Simulation summary

formula; case; functional; remark; result
α-quartz SiO₂(0001) carrying 9.7 F per nm²; "etch step (*O)SiF3 + Cl(g) → *O• + SiClF3(g) (Cl• breaking the last Si-O back bond, from the Si side; once the site has reacted with 1 HF), surface unit cell of 1.44 nm²"; HSE06-D3(BJ)//r²SCAN+rVV10 with a CCSD(T) cluster correction; "not checked against measurements; without the halogen atom's spin-orbit coupling"; "binding energy of the reactant on the surface before reaction (negative if bound) -0.14 eV; reaction energy ΔE = E(separated products) − E(separated reactants) 1.67 eV; reaction energy from the separated reactants to the adsorbed products, before desorption 1.26 eV"
B3-type Al₀.₆₇Sc₀.₃₃N with cation-site occupancies of 4.17% Mg and 4.17% Hf; unstressed, disorder represented by a single Al₂₈Sc₁₆Hf₂Mg₂N₄₈ quasirandom cell; HSE06 on r²SCAN+rVV10 geometries; not checked against measurements; total energy relative to the wurtzite structure 125.0 meV per formula unit